Calculated properties

- cubic Mn<sub>6</sub>FeGaN<sub>2</sub> [Fm-3m]: r2SCAN meta-GGA density of states within about 0.4 eV of the Fermi level 0.521 states/eV per atom, spin polarisation near the Fermi level -36.99 %, largest spin moment on one atom 3.142 μB
- V3PtN [C2/m], (100) surface, 13.2 Å film: PET-OMAD-S (machine-learned potential) surface energy 2.55 J/m2
- cubic YCu<sub>6</sub>O<sub>8</sub> [Fm-3m]: r2SCAN meta-GGA density of states within about 0.4 eV of the Fermi level 0.432 states/eV per atom
- trigonal GdCuCd [P31m], Zn<sub>Cu</sub> defect (6-fold site), site fraction 1/9: DFT (PBEsol) density of states within about 0.4 eV of the Fermi level 0.951 states/eV per atom, spin polarisation near the Fermi level -20.55 %, largest spin moment on one atom 7.033 μB
- trigonal In<sub>6</sub>TeS<sub>2</sub>Se<sub>3</sub> [P3m1]: N12 (remark: doubtful: it includes the strain energy of another functional's geometry) formation energy -0.38 eV/atom
- monoclinic calcium hexafluorotitanate (CaTiF<sub>6</sub>) [C2/m], (100) face, 8.2 Å thick: HSE06 hybrid DFT surface energy 0.26 J/m2
- AlB2-type ZrB2 [P6/mmm], Ce substituting for Zr, 1 in 8: HSE06 hybrid DFT density of states within about 0.4 eV of the Fermi level 0.143 states/eV per atom
- cubic hafnium(IV) nitride [I-43d], Er<sub>Hf</sub> defect, site fraction 1/12: DFT (PBEsol) (remark: doubtful) net spin moment of the cell 3.276 μB, largest spin moment on one atom 2.842 μB
- YScVAsO8 [I-4m2]: PET-OMat-S+D3(BJ) (machine-learned potential) elastic Debye temperature 503.7 K
- tetragonal AgZn<sub>2</sub>GaS<sub>4</sub> [I-42m]: HSE06 hybrid DFT volume 20.8 Å³/atom
- orthorhombic Y<sub>2</sub>S<sub>2</sub>Se [Immm]: HSE06 hybrid DFT formation energy -2.30 eV/atom
- Mn2Rh3Si [Cmmm], (010) surface, 6.3 Å film: HSE06 hybrid DFT net magnetic moment 1.66 μB/atom
- tetragonal Pb<sub>4</sub>SnS<sub>5</sub>(110) slab [I4/m], 19.7 Å thick: WC electron affinity 3.61 eV
- barytocalcite BaCaC2O6, (010) surface, 7.8 Å film: HSE06 hybrid DFT calculated smallest direct gap 5.435 eV
- trigonal Hf<sub>2</sub>ZrTi<sub>2</sub>S<sub>10</sub> [P-3m1], Vac<sub>Ti</sub>[0] defect, supercell size: 45 atoms: DD-r2SCANH calculated widest gap near the Fermi level 1.127 eV, calculated gap between filled and empty levels 1.127 eV
- orthorhombic Cr<sub>4</sub>Ni(010) slab [Fmmm], 3.9 Å thick: HSE06 hybrid DFT (remark: doubtful: it includes the strain energy of another functional's geometry) surface energy 3.10 J/m2
- Pd4Ag2Au [C2]: PET-OMAD-S (machine-learned potential) transverse speed of sound in a polycrystal 1.908 km/s, elastic Debye temperature 257.1 K
- pyrochlore mercury pyroantimonate, Vac<sub>O</sub>[0] defect (4-fold site), supercell size: 44 atoms: DFT (PBEsol) density of states within about 0.4 eV of the Fermi level 0.022 states/eV per atom
- CdHg3S2Te2 [R3m], (11-20) surface, 4.4 Å film: HISS electron affinity 3.66 eV
- rhombohedral FeCo<sub>5</sub>Pd(11-20) slab [R3m], 6.3 Å thick: DFT (PBEsol) surface energy 2.48 J/m2
- orthorhombic Eu<sub>2</sub>CuAu<sub>3</sub>Ge<sub>4</sub> [C222]: DFT (PBEsol) net magnetic moment 1.36 μB/atom
- IrPdCuGa [F-43m]: DFT (PBEsol) formation energy -0.32 eV/atom
- tetragonal LaRhNiP<sub>2</sub> [P4/nmm]: HSE06 hybrid DFT density of states within about 0.2 eV of the Fermi level 0.211 states/eV per atom
- rhombohedral Ag<sub>2</sub>TcI<sub>6</sub> [R-3]: rVV10 formation energy -0.45 eV/atom